Simulation summary

Calculations on CHCCCH adsorbed on the Ir(100) surface with rev-vdW-DF2 yield a shortest interfacial C–Ir bond, adsorbate C to surface Ir of 2.12 angstrom, an adsorbate C–H bond length of 1.10 angstrom and a largest C-C bond length inside the adsorbate of 1.43 angstrom.